{"formula": "amorphous InGaZnO4 of low density (5.24 g/cm³)", "case": "In atom (with a share of the trapped electrons; neighbours O at 2.07, 2.22 and 2.26 Å; nearest metal In at 2.81 Å; 4.02 Å from the defect) at an O vacancy holding one H (charge -1; as H on metal; the missing O was bonded to 2 Ga and 1 Zn; nearest metals Ga at 1.8 Å, Zn at 2.0 Å, Ga at 2.8 Å, Zn at 3.1 Å and Zn at 3.6 Å)", "xc": "HSE06 ΔSCF on r2SCAN geometries", "remark": "not checked against measurements; a learned potential made the glass; it may ionize in a larger cell; metals trap two of the electrons, and in HSE06 such forms are almost never as stable as charge +1; without the cell's charged background, about 0.2 eV higher per unit of positive charge", "ΔEB(In 3d) with respect to the pristine-film In average [eV]": -0.58}